Computed values

In3AlGaP2As3 (#6) by HSE06 => formation energy per atom -0.40 eV per atom
Pd8Zn2As (#71) by HSE12 => mean density of states in a window of roughly ±0.4 eV centred on E_F 0.229 states/eV per atom
Zn2Ga2Al3 (#12) by r2SCAN+SOC => mean density of states in a window of roughly ±0.2 eV centred on E_F 0.351 states/eV per atom
Hf2STe3 (#6), Sb replacing Te (site 2 of 3), site fraction 1/12 by HSE03 => mean density of states in a window of roughly ±0.4 eV centred on E_F 0.200 states/eV per atom